* tetragonal Y3InP3N in P4/mmm, #123: SevenNet-0 (machine-learned potential) (remark: doubtful: the cell and its end members may not have kept one structure) excess enthalpy over a mechanical mixture of Pm-3m Y3InN4 and Pm-3m Y3InP4 214.3 meV atom⁻¹
* GaSbP2 in Ima2, (010) surface, 9.6 Å film: PBEsol ⟨d_NN⟩ 2.391 angstrom, extent of the slab's atomic coordinates along the surface normal 8.701 angstrom, shortest interatomic distance 2.284 angstrom